Computed values

cubic Sc-Al compound ScAl (#221), self-supporting film (orientation (100), thickness 0.51 nm), 3 atomic planes, top and bottom surfaces terminated by aluminum by r2SCAN (remark: another spin state competes) => N(EF) 0.696 states/(eV atom)
non-crystalline In-Zn oxide of metal composition In:Zn = 1:1, H atom (neighbours In at 1.80 Å (which has 5 O); nearest O at 2.74 and 2.76 Å) at interstitial H (charge -1; as H on metal; nearest metals In at 1.8 Å, In at 2.7 Å, Zn at 2.9 Å, In at 2.9 Å and Zn at 3.5 Å) by HSE06 on r2SCAN geometries (remark: such values missed their lab check, which had only other elements; a learned potential made the glass; the structure isn't a minimum in HSE06; usually not the lowest form at this charge) => nuclear quadrupole coupling constant C_Q of ²H 0.050 MHz, quadrupolar asymmetry 0.02
the gas-phase ligand exchange ZrF4 + SiH2Cl2 → ZrHF3 + SiHCl2F by r2SCAN-D4//ωB97X-D3(BJ) (remark: not checked against measurements) => singlet TS enthalpy at 298 K with respect to the isolated reactants (step 2 of 2) 63.2 kJ/mol
clean Nb(110), ordered monolayer of the thiol C8H18S (R-SH → RS* + ½ H2, R = octyl), 2-molecule cell, 3.72 molecules/nm² by r2SCAN+rVV10 on rev-vdW-DF2 geometries (remark: not checked against measurements) => monolayer formation energy per molecule from the uncoated substrate and the vapor (negative values favorable) -3.57 eV, substrate work function before coating 4.68 eV